First-principles data

| Crystal | System | Method | Remark | Spin-resolved specific resistance (spin up) [fΩ m²] | Spin-down channel area-specific resistance [fΩ m²] |
|---|---|---|---|---|---|
| Mn-doped Σ17(530)[001] symmetric tilt grain boundary in bcc Mo | substituting for Mo, 3.46 solute atoms per nm² | PBEsol + Landauer transport | the same calculation in r2SCAN missed its lab check on pure metals' clean boundaries; what a magnetic solute adds depends strongly on the functional; the functionals differ on the solute's moment; may not be converged; its magnetic state is unsure | 1.51 | 1.51 |